First-principles data

Calculations on NaLuO2 (R-3m) with PBEsol, at 300 K with vibrations yield a PBEsol volume at room temperature including vibrational effects of 13.22 Å^3/atom.

Calculations on Zr4MoCoSi2 (I4/mcm) with r2SCAN meta-GGA yield a total magnetic moment per atom of 0.15 μB per atom.

With DFT (PBE), we obtain for MgH2P2O5 (Pm) a mean atomic volume of 22.3 Å^3/atom.

With r²SCAN+U, we obtain for FeCrF6 (P21/c) a maximum local moment m_max of 4.08 μB, a magnetization of 0.00 T and a magnetic energy difference ΔE = E_other − E_FM (lowest-energy other order) of -60 meV per magnetic atom.